Calculated properties

## SrSmCuSe3 (Cmcm)
DFT (PBE) results
remark: 4f moments left out
net moment: 0.0 μB/atom

## MnPd3H (Pm-3m)
DFT (r2SCAN) results
net moment: 0.9 μB/atom

## Cs3Bi (Fm-3m)
DFT (PBE) results
net moment: 0.0 μB/atom

## Ca2Zn2GeN4 (R-3m)
DFT (r2SCAN) results
net moment: 0.0 μB/atom

## CsGdO2 (P63/mmc)
DFT (r2SCAN) results
net moment: 0.0 μB/atom

## Mn3ZrF6 (R-3m)
r²SCAN+U results
net moment: 0.0 μB/atom

## PbFe3Te3 (P21/m)
DFT (r2SCAN) results
net moment: 0.0 μB/atom

## PbO2 (P321)
DFT (PBE) results
net moment: 0.0 μB/atom

## B2 TaMo
DFT (r2SCAN) results
net moment: 0.0 μB/atom

## RbZn2SbAs (P4/mmm)
r²SCAN+rVV10 results
net moment: 0.0 μB/atom

## cubic BaCl2 (Fm-3m)
r²SCAN0 results
net moment: 0.0 μB/atom

## LaScNi2C4 (C2/m)
DFT (r2SCAN) results
net moment: 0.0 μB/atom